DFT results

Calculations on In6 O12 W1 (R-3, rhombohedral) (under +5.4% shear between [1-100] and [0001]) with r²SCAN yield a hole mass (harmonic mean over directions) of 2.468 m_e, an energy relative to the unstrained cell of 9.193 meV/atom and a shear stress of 4.412 GPa. Calculations on F6 Ir1 Na2 (P-31m, trigonal) (at 7.5 gigapascals) with HSE yield a net magnetic moment of 0.1 μB/atom. Calculations on Ti2MoPd (P4/mmm) with r²SCAN yield a density of states within about 0.2 eV of the Fermi level of 0.643 states/eV per atom, a mean Fermi velocity of 3.559 10⁵ m/s, a shear modulus (Hill average) of 47.82 GPa, a Young's modulus (Hill average) of 131.4 GPa, an elastic constant C13 of 111.2 GPa and an elastic constant C33 of 281.7 GPa. Calculations on Rh1 Zr3 (Pm-3n, cubic) (cell parameters taken from Nb3Rh) with HSEsol yield a density of states within about 0.2 eV of the Fermi level of 0.651 states/eV per atom.